DFT results

tetragonal scandium ruthenium germanide (Sc₂RuGe₂) [P4/mbm] / DFT-r2SCAN / formation enthalpy: -0.85 eV/atom
orthorhombic palladium selenide (Pd₂Se₃) [Pmmn] / r2SCAN+rVV10 / formation enthalpy: -0.31 eV/atom